DFT results

1. SrPbHfTiO6 (Pm), 6 GPa: DFT (PBEsol) (remark: doubtful) hole mass (harmonic mean over directions) 1.579 m_e
2. Li4SiGeO6 (Cm), uniaxial strain ∥ [001]: +2.4%, transverse dimensions constant: DFT (PBEsol) hole mass (harmonic mean over directions) 2.887 m_e, energy relative to the unstrained cell 2.010 meV/atom, uniaxial stress, positive in tension 3.190 GPa
3. sodium bismuth sulfide (NaBiS2) (R-3m), +1.6% (0001) biaxial strain: DFT-LDA (remark: doubtful) hole mass (harmonic mean over directions) 0.736 m_e
4. GeSiO4 (F-43m): DFT (PBE) (remark: doubtful) hole mass (harmonic mean over directions) 1.732 m_e